Simulation summary

ThCr2Si2-type SrCo2Si2 (space group I4/mmm), +0.5% biaxial strain in the (001) plane | SOGGA | theoretical band-gap energy 0.0 eV
Ag₂CaCl₆Pb (space group No. 146) | r2SCAN meta-GGA (remark: without LO-TO splitting) | top zone-centre optical mode 230 cm-1